LaPdGe2 (001) surface (Cmcm, #63), 4.4 Å slab | HISS | theoretical Eg: 0.00 eV
Sc5BiTe4 (010) surface (Immm, #71), 5.8 Å slab | HSE06 | theoretical Eg: 0.00 eV
AcOBr (101) surface (P4/nmm, #129), 11.1 Å slab | HSE06 | theoretical Eg: 4.01 eV
KBr (R3m, #160) | GW (G0W0 from PBE) | theoretical Eg: 6.63 eV; vs measured: KBr (phase not stated): band gap 7.4 eV (from Wannier series limit, n=1 and 2 lines, optical exciton series)
CdZn2SeTe2 (100) surface (I-4m2, #119), 4.3 Å slab | HSE06 | theoretical Eg: 2.62 eV
U2SbAsSe2 (P21/m) | PBEsol+SOC | theoretical Eg: 0.00 eV
In3GaSc2P6 (C222, #21) | LDA | theoretical Eg: 1.27 eV
ZrMnIrGe (F-43m, #216) | HSE06 | theoretical Eg: 1.51 eV
K2HfF6 (P-62m, #189) | evGW@r2SCAN | theoretical Eg: 12.03 eV
ZrSnS4 (C2/m, #12) | HSE06+D3(BJ) | theoretical Eg: 1.82 eV
Tc2P3 (100) surface (C2/m, #12), 5.1 Å slab | HSE06 | theoretical Eg: 0.00 eV
Sr2ZnGeN (P21/m), (010) surface, 9.4 Å film | r2SCAN+D3(BJ)-ATM | theoretical Eg: 0.00 eV